Computed values

[RPBE] interstitial O at the metastable form of the coincidence interface of NiAl(110) with N-terminated wurtzite AlN(000-1), one solute atom per 0.93 nm², with AlN strained 3.7% and -2.7% to fit a 8:11 surface-cell match at 12.4° rotation (remark: not checked against measurements; an idealized interface, with no sites tried inside the AlN; the clean interface may be only metastable; it's nearly two separate defects in one place): minimum segregation energy over all sites, referenced to an interstitial site in bulk NiAl (negative = attractive) = -2.82 eV